Task: estimate the transition-state theory on ωB97M-V//r2SCAN+rVV10 result for Mo(C6H6)2 adsorbed on a full inhibitor layer of (dimethylamino)trimethylsilane (bound by SiMe3(NMe2) + H* → SiC3H9* + C2H7N; 2.8 per nm²) on a-SiO$_2$ with a surface OH coverage of 4.1 per nm² (supercell area of 1.45 nm²) (remark: not checked against measurements; a structure isn't fully relaxed; one patch of a glass that a learned potential made; the slab has a lower form; with estimated vibrations).
Answer: Arrhenius E$_{des}$ for intact molecular desorption at 250 °C 0.61 eV, log10 of the molecular desorption rate constant in s⁻¹ at 150 °C 9.2, log10 of the molecular desorption rate constant in s⁻¹ at 250 °C 10.6 and log10 of the molecular desorption rate constant in s⁻¹ at 350 °C 11.5

Q: What does transition-state theory on optB88-vdW//r2SCAN+rVV10 give for tricarbonyl(cycloheptatriene)molybdenum adsorbed on a full inhibitor layer of (dimethylamino)trimethylsilane (bound by SiMe3(NMe2) + H* → SiC3H9* + C2H7N; 2.7 per nm²) on a-Al$_2$O$_3$ with a surface OH coverage of 7.2 per nm² (supercell area of 1.11 nm²) (remark: not checked against measurements; one patch of a glass that a learned potential made; the slab has a lower form; with estimated vibrations)?
A: The Arrhenius E$_{des}$ for intact molecular desorption at 250 °C is 0.90 eV, the log10 of the molecular desorption rate constant in s⁻¹ at 150 °C is 7.2, the log10 of the molecular desorption rate constant in s⁻¹ at 250 °C is 9.2 and the log10 of the molecular desorption rate constant in s⁻¹ at 350 °C is 10.6.

Task: estimate the transition-state theory on r2SCAN+rVV10 result for tetrakis(dimethylamido)hafnium adsorbed on a full inhibitor layer of bis(dimethylamino)dimethylsilane (bound by SiMe2(NMe2)2 + H* → SiC4H12N* + C2H7N; 1.7 per nm²) on a-HfO$_2$ with a surface OH coverage of 6.7 per nm² (supercell area of 1.19 nm²) (remark: not checked against measurements; one patch of a glass that a learned potential made; with estimated vibrations).
Answer: Arrhenius E$_{des}$ for intact molecular desorption at 250 °C 0.79 eV, lg(A/s⁻¹) for desorption of the undissociated molecule, T = 250 °C 19.1, log10 of the molecular desorption rate constant in s⁻¹ at 150 °C 9.6, log10 of the molecular desorption rate constant in s⁻¹ at 250 °C 11.4 and log10 of the molecular desorption rate constant in s⁻¹ at 350 °C 12.7

Q: What does transition-state theory on HSE06-D3(BJ)//r2SCAN+rVV10 give for thiophene adsorbed on amorphous Si$_3$N$_4$, surface groups: 4.3 NH$_2$/nm² + 4.3 NH/nm² (supercell area of 1.16 nm²) (remark: not checked against measurements; one patch of a glass that a learned potential made; the slab has a lower form)?
A: The Arrhenius E$_{des}$ for intact molecular desorption at 250 °C is 0.56 eV, the log10 of the molecular desorption rate constant in s⁻¹ at 150 °C is 9.0, the log10 of the molecular desorption rate constant in s⁻¹ at 250 °C is 10.3, the log10 of the molecular desorption rate constant in s⁻¹ at 350 °C is 11.2 and the log10 of the molecular desorption rate constant in s⁻¹ at 450 °C is 11.7.

Task: estimate the transition-state theory on rev-vdW-DF2//r2SCAN+rVV10 result for butylphosphonic acid adsorbed on native oxide of tungsten, modeled as amorphous WO$_3$ with 4.1 OH per nm² (supercell area of 1.46 nm²) (remark: not checked against measurements; one patch of a glass that a learned potential made).
Answer: Arrhenius E$_{des}$ for intact molecular desorption at 250 °C 1.57 eV, log10 of the molecular desorption rate constant in s⁻¹ at 150 °C 1.2, log10 of the molecular desorption rate constant in s⁻¹ at 250 °C 4.8, log10 of the molecular desorption rate constant in s⁻¹ at 350 °C 7.2 and log10 of the molecular desorption rate constant in s⁻¹ at 450 °C 8.9

Task: estimate the transition-state theory on r2SCAN+rVV10 result for MoO2Cl2 adsorbed on a full inhibitor layer of acetic acid (bound by AcOH → C2H3O2* + ½ H2; 7.4 per nm²), less one molecule per cell, on pristine W(110) (supercell area of 1.48 nm²) (remark: not checked against measurements; the inhibitors move aside, over an unknown barrier; with estimated vibrations).
Answer: Arrhenius E$_{des}$ for intact molecular desorption at 400 °C 1.47 eV, lg(A/s⁻¹) for desorption of the undissociated molecule, T = 400 °C 18.0, log10 of the molecular desorption rate constant in s⁻¹ at 250 °C 3.8, log10 of the molecular desorption rate constant in s⁻¹ at 400 °C 7.0 and log10 of the molecular desorption rate constant in s⁻¹ at 550 °C 9.0

Task: estimate the transition-state theory on optB88-vdW//r2SCAN+rVV10 result for MoO2Cl2 adsorbed on a full inhibitor layer of pivalic acid (bound by tBuCOOH → C5H9O2* + ½ H2; 3.9 per nm²) on clean TiN(100) (supercell area of 1.78 nm²) (remark: not checked against measurements; the adsorbed precursor is ionized, so this holds only at about one per cell; the reference layer relaxed to a lower form; with estimated vibrations).
Answer: Arrhenius E$_{des}$ for intact molecular desorption at 400 °C 0.55 eV, log10 of the molecular desorption rate constant in s⁻¹ at 250 °C 11.1, log10 of the molecular desorption rate constant in s⁻¹ at 400 °C 12.3 and log10 of the molecular desorption rate constant in s⁻¹ at 550 °C 13.0

Task: estimate the transition-state theory on optB88-vdW//r2SCAN+rVV10 result for NH3 adsorbed on a full inhibitor layer of (dimethylamino)trimethylsilane (bound by SiMe3(NMe2) → SiC5H14N* + ½ H2; 1.9 per nm²) on pristine Ru(0001) (supercell area of 1.57 nm²) (remark: r2SCAN+rVV10 missed its lab check on layers' densities and losses).
Answer: Arrhenius E$_{des}$ for intact molecular desorption at 250 °C 0.59 eV, log10 of the molecular desorption rate constant in s⁻¹ at 150 °C 9.3, log10 of the molecular desorption rate constant in s⁻¹ at 250 °C 10.7, log10 of the molecular desorption rate constant in s⁻¹ at 350 °C 11.6 and log10 of the molecular desorption rate constant in s⁻¹ at 450 °C 12.2